First-principles data

1. NaIn (Pm-3m), (110) surface, 8.0 Å film: DFT (LDA) D(E) averaged from about 0.2 eV below to about 0.2 eV above E_F 0.665 states/eV per atom
2. GaAlO3 (Cm), neutral O vacancy (next to 1 Al and 3 Ga), 30-atom cell, from the pure elements: RPBE (remark: doubtful: it includes the strain energy of another functional's geometry) formation energy E_f 4.2 eV
3. manganese distannide (MnSn2) (I4/mcm, no. 140), (101) surface, 6.2-Å-thick slab: DFT-PBEsol workfunction 4.3 eV
4. ScInAlN3 (P3m1), Zr substituting for In, 1 in 4: DFT-r2SCAN (remark: doubtful: it includes the strain energy of another functional's geometry) ΔE_sub -3.3 eV
5. C38-type manganese aluminum germanide, (100) surface, 3.9-Å-thick slab: vdW-DF2 D(E) averaged from about 0.2 eV below to about 0.2 eV above E_F 0.874 states/eV per atom, spin polarization P close to the Fermi level -51.30 %, largest local magnetic moment (spin contribution) 3.471 Bohr magnetons
6. Li3AuH4O4 (Cm, no. 8), 2D form, 1 layer thick: DFT (LDA) (remark: doubtful) electron affinity (EA) 3.0 eV
7. ordered Sn0.1Ge0.1Si0.8C (Pm, no. 6): DFT-PBEsol atomic volume 11 Å^3/atom
8. Mg3MnZn2O6 (P3m1): DFT-PBEsol (remark: not the ground state) a 3.280 Å, c-axis lattice parameter 15.53 Å